CuAl2O4 spinel, silver substitutional on copper, 1-in-4 replacement by v2-sregTM => average DOS within approximately ±0.4 eV of the Fermi level 0.424 states/eV per atom, spin polarization near E_F -75.49 %, M_tot per cell 3.999 μ_B, largest local spin magnetic moment μ_spin 0.730 μ_B
Pt2Sn3 [P63/mmc], Fe substituting for Pt, 25% Fe by PBEsol => average DOS within approximately ±0.4 eV of the Fermi level 0.528 states/eV per atom, spin polarization near E_F -33.45 %, M_tot per cell 1.132 μ_B, largest local spin magnetic moment μ_spin 1.331 μ_B